InGaZnO4 quenched into the amorphous state at 270 K ps⁻¹, O atom (neighbours Ga at 1.86 Å (which has 4 O), Zn at 1.92 Å (4 O), In at 2.22 Å (4 O); 2.57 Å from the defect) at an O vacancy holding one H (charge 0; as H on metal; the missing O was bonded to 2 In and 2 Zn; nearest metals Zn at 1.7 Å, Zn at 1.7 Å, In at 2.7 Å, Ga at 3.0 Å and In at 3.2 Å) by HSE06 on r2SCAN geometries (remark: not checked against measurements; a learned potential made the glass; the structure isn't a minimum in HSE06; it may ionize in a larger cell; this form is never the stable one in HSE06) → A_iso(¹⁷O) -56.7 MHz, principal ¹⁷O HFCC (smallest in magnitude) -43.3 MHz, ¹⁷O hyperfine principal value (intermediate in magnitude) -43.5 MHz, ¹⁷O HFC tensor principal value of greatest magnitude -83.3 MHz